First-principles data

| crystal | symmetry | theory | result |
|---|---|---|---|
| Al7AgLa2 | P4mm, tetragonal | DFT-r2SCAN | occupation n_3p per Al atom 2.2; barycentre of the filled part of the Al 3p band referenced to the Fermi energy -3.34 eV |
| Ba2Mg3In5 | Ibam | DFT-r2SCAN | occupation n_5p per Ba atom 6.0; barycentre of the filled part of the Ba 5p band referenced to the Fermi energy -13.84 eV; occupation n_5s per In atom 1.4; barycentre of the filled part of the In 5s band referenced to the Fermi energy -5.32 eV; occupation n_5p per In atom 2.8; barycentre of the filled part of the In 5p band referenced to the Fermi energy -1.91 eV |
| Cs2HAsO4·2H2O | P2_1/c, monoclinic | DFT-r2SCAN | occupation n_4p per As atom 1.2; VBM-referenced center of mass of the occupied As 4p partial DOS -3.88 eV; occupation n_2p per O atom 5.0; VBM-referenced center of mass of the occupied O 2p partial DOS -2.14 eV |
| Sr3Pd2Sn9 | Immm | DFT-r2SCAN | occupation n_4d per Pd atom 9.4; barycentre of the filled part of the Pd 4d band referenced to the Fermi energy -3.30 eV; occupation n_5s per Sn atom 1.6; barycentre of the filled part of the Sn 5s band referenced to the Fermi energy -7.32 eV; occupation n_5p per Sn atom 2.8; barycentre of the filled part of the Sn 5p band referenced to the Fermi energy -3.09 eV |